First-principles data

the gas-phase dissociative electron attachment e⁻ + Hf(NMe2)4 → Hf(NMe2)3⁻ + NMe2 was studied in PBE0-D3(BJ)//ωB97X-D3(BJ) (remark: not checked against measurements), where its Eth (thermochemical, 0 K) equals 3.85 eV. Within transition-state theory on ωB97M-V//r2SCAN+rVV10, HfI4 adsorbed on a full inhibitor layer of trimethoxy(propyl)silane (bound by Si(nPr)(OMe)3 + H* → SiC5H13O2* + CH4O; 2.5 per nm²), less one molecule per cell, on amorphous HfO2 with 6.7 OH per 100 Å² of surface (lateral cell area: 1.19 nm²) (remark: not checked against measurements; one patch of a glass that a learned potential made; with estimated vibrations) is found to have an Ea(molecular desorption, 250 °C) in the Arrhenius rate law of 1.73 eV, a log10 of the rate coefficient for molecular desorption in s⁻¹ at 150 °C of -1.8, a log10 of the rate coefficient for molecular desorption in s⁻¹ at 250 °C of 2.2 and a log10 of the rate coefficient for molecular desorption in s⁻¹ at 350 °C of 4.9. gaseous Al(NEtMe)3 (name: tris(ethylmethylamido)aluminium) was studied in ωB97X-D3(BJ), where its Al partial atomic charge (Hirshfeld) equals 0.57 e and its Hirshfeld charge on each ethylmethylamido ligand equals -0.19 e. Within PBEsol, a substitutional Ni impurity in hcp Co (P63/mmc) (remark: the same calculation in RPBE missed its lab check) is found to have a lowest principal elastic dipole moment (positive sign: defect expands the lattice) of -0.2 eV, an intermediate eigenvalue of the elastic dipole tensor (positive for lattice expansion) of 0.2 eV and a highest principal component of the elastic dipole tensor, P_max (positive for expansion of the host) of 0.2 eV. Within transition-state theory on PBEsol with r2SCAN+rVV10's prefactor, a single adsorbed Ru atom on Ru(0001) surface-alloyed with Ti to 25% of the top layer (remark: not checked against measurements; the added element's arrangement is assumed) is found to have a single-path hopping rate in the most favorable direction at 25 °C of 1.7 s⁻¹, a single-path hopping rate in the most favorable direction at 100 °C of 510 s⁻¹, a single-path hopping rate in the most favorable direction at 250 °C of 350000 s⁻¹ and a single-path hopping rate in the most favorable direction at 400 °C of 1.3e+07 s⁻¹. Within r2SCAN+rVV10, the ligand transfer F* + SiBr4 → Br* + SiFBr3, which hands Br to a top Ga atom (originally bonded to 3 F and 2 O) on fluorinated (010)-oriented beta-phase Ga2O3, fluorine areal density 11.6×10¹⁴ cm⁻² (lateral cell area of 1.37 nm²) (remark: this method missed its lab check on barriers; the saddle covers only part of the step; the surface is metastable, as it has a lower form) is found to have an activation barrier relative to the adsorbed state of 0.70 eV, a transition-state energy relative to the separated reactants of -0.23 eV, a reverse activation energy from the adsorbed products of 1.41 eV and an overall activation energy with desorption included, taken as the largest climb from any state to a later one of 0.70 eV. Within rev-vdW-DF2, V(C5H5)2 in the solid state (2 formula units per primitive cell of the P21/c molecular crystal) (remark: this method missed its lab check on differences between like compounds; melting and decomposition are ignored; this method overstates metal-organics' vapor pressures, on average over tenfold; a very soft mode may overstate the entropy and pressure; this functional's sublimation energies depend on the pseudopotentials) is found to have a decimal logarithm of the saturated vapour pressure in Pa at 0 °C of -0.5, a decimal logarithm of the saturated vapour pressure in Pa at 25 °C of 0.7, a decimal logarithm of the saturated vapour pressure in Pa at 50 °C of 1.8, a decimal logarithm of the saturated vapour pressure in Pa at 100 °C of 3.4 and a T_sub at a vapor pressure of 1 Torr of 333 K. Within r2SCAN+rVV10, MgCp2 adsorbed on bare C54-TiSi2(001) (undissociated, 0.64 molecules/nm²) (remark: partly dissociated, with a bond stretched by over 18%; the thin slab distorts; the surface is metastable, as it has a lower form) is found to have a surface distortion energy of 0.22 eV, a deformation energy of the adsorbate of 1.91 eV, an interaction energy of adsorbate and substrate frozen in their adsorbed geometries of -3.60 eV and a dispersion component of the adsorption energy from the nonlocal correlation functional of -0.65 eV. Within ωB97M-V//ωB97X-D3(BJ), gaseous GeMe3Cl (name: chlorotrimethylgermane) (remark: the ion is at best metastable) is found to have a Ge 4p character of the excess-electron orbital in the fragmented anion of 66 %, a C 2p character of the excess-electron orbital in the fragmented anion of 12 %, a H 1s character of the excess-electron orbital in the fragmented anion of 9 %, a Ge 4s character of the excess-electron orbital in the fragmented anion of 9 % and a spatial extent (rms radius) of the excess-electron orbital in the fragmented anion of 1.9 Å. Within r2SCAN, B segregated at the Σ5 (310)[001] symmetric tilt grain boundary in fcc Cu (one segregated atom for every 0.81 nm² of boundary) (remark: not checked against measurements) is found to have a free-surface segregation energy, ΔE_seg^FS, relative to interstitial solute in bulk Cu, for the lowest-energy site on either fracture surface (negative = segregation favored) of -1.10 eV. The reaction GeH2* → GeH* + H* (decomposition of an adsorbed fragment; the group's H moves to a surface Ge atom that is bonded to its site) bridging neighbouring atoms of two dimers in one row (Si and Si) on otherwise clean Si0.5Ge0.5(001)-2×1, strained to the lattice of Si (−2.0%) (2.36 nm² cell) was studied in transition-state theory on RPBE//r2SCAN+rVV10 (remark: r2SCAN+rVV10 missed its lab check on barriers; a state with two lone dangling bonds may have a lower, spin-polarized form; one random arrangement of the alloy), where its common logarithm of the reaction rate constant over the barrier (s⁻¹) at T = 400 °C equals 7.1, its common logarithm of the reaction rate constant over the barrier (s⁻¹) at T = 600 °C equals 8.5, its common logarithm of the reaction rate constant over the barrier (s⁻¹) at T = 800 °C equals 9.3 and its common logarithm of the reaction rate constant over the barrier (s⁻¹) at T = 1000 °C equals 9.9. Within PBEsol ΔSCF on r2SCAN+rVV10 geometries, a Si atom (in SiH3; bonded to 3 H, and to O of the surface) of reacted SiH4 (split into SiH3 (on O) and H (on Ga)) on clean amorphous InGaZnO4 (θ = 0.86 nm⁻²) (remark: not checked against measurements; one small patch, and a learned potential made the glass; other products may be lower) is found to have a silicon 2p3/2 core-electron binding energy shift (ΔCEBE) from Si bonded to 4 H in gaseous SiH4 of -0.90 eV. an isolated pair of neutral O and Zn atoms (lowest electronic state found) was studied in scalar-relativistic r2SCAN, where its energy gap between the two lowest electronic configurations found at 1.5 Å equals 0.91 eV and its energy gap between the two lowest electronic configurations found at 1.6 Å equals 0.48 eV. Within transition-state theory on HSE06-D3(BJ)//r2SCAN+rVV10, the reaction O-H* + MoO2Cl2 → O-MoO2Cl* + HCl at a full inhibitor layer of iodoethane (bound by EtI + H* → C2H5* + HI; 4.5 per nm²) on amorphous Al2O3 with 7.2 OH per 100 Å² of surface (1.11 nm² periodic slab, gas held at 10 Pa) (remark: not checked against measurements; a higher saddle may lie on the way; an unconfirmed saddle; one patch of a glass that a learned potential made; the slab has a lower form; with estimated vibrations) is found to have an Arrhenius Ea of the reaction from the adsorbed state at 400 °C of 0.53 eV, a lg(k/s⁻¹) for the reaction starting from the adsorbed state, 400 °C of 9.2, a log10 of the backward rate constant (s⁻¹) at 400 °C of 12.7 and a log10 of the reaction probability per impingement at T = 400 °C of -1.1. Within ωB97M-V/SMD//B3LYP-D4 with no outer waters, the aqueous conversion of [Bi(C3H4N2)(H2O)7]³⁺ (dodecahedral, singlet, ligand bound by 1 ring N, protonated at ring N) to [Bi(C3H4N2)(H2O)5]³⁺ (pentagonal pyramidal, singlet, ligand bound by 1 ring N, protonated at ring N) (balanced by liquid water; ligand, in any protonation state: imidazole) (remark: not checked against measurements) is found to have a ΔG° at 25 °C of 3.8 kJ mol⁻¹. A C atom (bonded to H and 2 C; C-C 1.38 to 1.39 Å; one of 2 alike) of intact adsorbed pyridine on bare AlN(10-10) (coverage 1.08 per nm²) was studied in PBEsol ΔSCF on r2SCAN+rVV10 geometries (remark: its lab check passed, but had no case like this; less sure, as electrons probably drifted into a level that the hole pulls down), where its BE(C 1s) relative to E_vac of the surface prior to adsorption (single-line experimental calibration) equals 290.93 eV.